In the lab, unstrained Mo0.5Ru0.5 (alloy) shows a band gap of 0 eV (a metal, no gap). Within PBEsol, MoRu (space group P6̄m2) (-2% uniaxial strain along [11-20]) is found to have a calculated energy gap of 0.00 eV.
Within r2SCAN, TaNb₃P₄ (space group C2) (+1.5% uniaxial strain along [100]) is found to have a V/N of 16.0 A^3/atom.
MoVN₂ (space group P4/mmm) (at 10 GPa) was studied in PET-OMAD-S (machine-learned potential), where its V/N equals 9.0 A^3/atom.
Within PET-OMat-S (machine-learned potential), KLaTi₂O₆ (space group P4/mmm) (+3% biaxial strain in the (100) plane) is found to have a strain energy per atom of 21.47 meV atom⁻¹ and a mean in-plane stress σ_∥ (positive = tensile) of 8.819 GPa.
ScTaO₂S₂ (space group R3̄m) was studied in PBEsol, where its formation energy per atom equals -1.79 eV/atom.
cuprite Cu₂O (+2.25% shear strain between [001] and [110]) was studied in PBEsol (remark: doubtful), where its shear stress component equals 0.083 GPa.
Within PBEsol, antifluorite Mg₂Pb (-1.5% biaxial strain in the (001) plane) is found to have a lowest Γ-point phonon frequency excluding acoustic modes (imaginary reported as negative) of 179.7 cm^-1.
Ge₂Sc₂Te₅ (space group P3̄m1) was studied in rVV10, where its lowest Γ-point phonon frequency excluding acoustic modes (imaginary reported as negative) equals -29.25 cm^-1.
Li₄SrSe₂I₂ (space group P4/mmm) (+2% uniaxial strain along [110]) was studied in PBE, where its electron effective mass equals 0.57 mₑ.
Within LAK, ZrSnO4 (space group C2) (+1% biaxial strain in the (001) plane) (remark: doubtful) is found to have a hole effective mass (harmonic mean over directions) of 3.433 mₑ.
TaNbCN (space group P3m1) (-0.5% biaxial strain in the (0001) plane) was studied in PET-OMat-S (machine-learned potential), where its V/N equals 11.0 A^3/atom.
TiHf₃Se₄Te₄ (space group P3m1) was studied in rVV10, where its N(E) within ~0.4 eV of E_F equals 0.294 states/eV per atom.